Calculated properties

r²SCAN gives YFeCoB2 (I-4m2, No. 119) (remark: doubtful: it includes the strain energy of another functional's geometry) a ΔE_mix vs. I4/mmm YCo2B2 and I4/mmm YFe2B2 of 11.38 meV per atom.